With r2SCAN+rVV10, we obtain for a Pca2_1 Hf0.5Zr0.5O2 (001) slab in vacuum (3 cation layers) (adsorbate-free, polar along c, Hf and Zr ordered in alternate layers) (remark: not checked against measurements; it may have no barrier to the lower form; only metastable; the k-mesh can miss a band edge) an ionisation energy E_I on the P+ side of 4.86 eV, an ionization energy (IE) at the face with negative polarization charge of 7.25 eV, an E_ea (positively polarised face) of 2.34 eV, an electron affinity (negative polarization face) of 4.72 eV and a calculated electronic band gap (counting any surface states) of 2.52 eV.

With one-shot HSE06 on r2SCAN+rVV10 orbitals and geometries, we obtain for the 5-cation-layer unsupported (110) slab of polar Pmn2_1 HfO2 (ε_∥ = -3% (biaxial), both faces clean, (hkl) in the 3.4 × 5.1 × 3.8 Å setting) (remark: not checked against measurements; the k-mesh can miss a band edge) a mean ionization potential (IP) of the top and bottom surfaces of 8.00 eV, a depth of the conduction band minimum below the vacuum level, averaged over both faces of 2.32 eV and a calculated electronic band gap (counting any surface states) of 5.68 eV.

With r2SCAN+rVV10, we obtain for c-CeO2(110) (fluorite, Fm-3m, free-standing slab, 7 cation layers) (bare surfaces) (remark: the same calculation in HSE06 missed its lab check; the k-mesh can miss a band edge) an ionization energy from the bulk VBM averaged over both surfaces of 5.50 eV.

Calculations on a free-standing (100) film of 8 cation layers cut from tetragonal (P42/nmc) ZrO2 (indexed on a 3.6 × 3.6 × 5.2 Å cell, with 3 × (O replaced by 2 F) on each face per 37 Å² cell) with one-shot HSE06 on r2SCAN+rVV10 orbitals and geometries (remark: this method missed its lab check; it may have no barrier to the lower form; only metastable; the k-mesh can miss a band edge) yield an ionisation potential from the bulk valence band maximum at the higher-vacuum-level face of 10.68 eV and an ionisation energy I from bulk E_v at the face with lower E_vac of 10.56 eV.